Calculations on VCr2B4 (space group Immm) with r2SCAN yield a bulk elastic modulus of 224 GPa.
With r2SCAN, we obtain for PdSb5Ti10 (space group I422) a bulk elastic modulus of 131 GPa.
With r2SCAN+rVV10, we obtain for Ni2Al2Se5 (space group P-3m1) a bulk elastic modulus of 44 GPa.
Calculations on CaN2Si (space group I-42d) with r2SCAN yield a bulk elastic modulus of 150 GPa.
With r2SCAN, we obtain for Gd3AuO6 (space group P-1) a bulk elastic modulus of 145 GPa.
With r2SCAN, we obtain for Mn2Nb (space group Fd-3m) a bulk elastic modulus of 103 GPa.
Calculations on Cs2Cu2TiSe4 (space group P42/mcm) with r2SCAN+rVV10 yield a bulk elastic modulus of 34 GPa.
Calculations on Al4LaRhSi2 (space group P4/mmm) with r2SCAN yield a bulk elastic modulus of 106 GPa.
Calculations on AgPd2Ti (space group P4/mmm) with r2SCAN yield a bulk elastic modulus of 159 GPa.
With r2SCAN, we obtain for Al3CuZr2 (space group R-3m) a bulk elastic modulus of 124 GPa.
With r2SCAN, we obtain for TaMnCoAl (space group F-43m) a bulk elastic modulus of 228 GPa.
Calculations on SSe2Zr (space group P21/m) with r2SCAN+rVV10 yield a bulk elastic modulus of 40 GPa.